EAM (force field) run on Ti2Ag5 (space group I4/mmm), +1.5% uniaxial strain along [100] finished: strain energy per atom = 0.903 meV per atom, σ_uniaxial (tensile > 0) = 1.010 GPa
SevenNet-0 (machine-learned potential) run on magnesium ruthenium cobalt carbide (MgRuCo₂C) (space group P4/mmm, No. 123), under biaxial strain of -3% in the (001) plane finished: strain energy per atom = 23.76 meV per atom, ⟨σ∥⟩ (tension positive) = -11.74 GPa